Calculated properties

## Al<sub>2</sub>NaKBr<sub>8</sub> [R-3]
r2SCAN+rVV10 results
quadrupole coupling size (Na): 0.216 MHz
highest NQR line (Na): 0.108 MHz
field gradient Vzz (Al): -0.18 ×10²¹ V/m²
field gradient's asymmetry (Al): 0.00
quadrupole coupling size (Al): 0.639 MHz
highest NQR line (Al): 0.192 MHz

## Ag<sub>2</sub>NiBa<sub>6</sub> [P2<sub>1</sub>/c]
r2SCAN results
electrons per atom (filled shells, Ba 5p): 6.0
band centre from the Fermi level (filled shells, Ba 5p): -14.46 eV
electrons per atom (filled shells, Ni 3d): 9.2
band centre from the Fermi level (filled shells, Ni 3d): -1.61 eV
electrons per atom (filled shells, Ag 4d): 9.9
band centre from the Fermi level (filled shells, Ag 4d): -4.85 eV

## Pt<sub>6</sub>Ni<sub>5</sub>Fe [Cmmm]
r2SCAN results
resistivity times mean free path along worst axis: 9.76 ×10⁻¹⁶ Ω m²
spin polarisation of current: 48 %

## Cr<sub>2</sub>SrTl<sub>2</sub>O<sub>8</sub> [R-3m]
r2SCAN results
nearest neighbours (Cr–O): 1.63 Å
nearest neighbours (Sr–O): 2.59 Å
nearest neighbours (Tl–O): 2.66 Å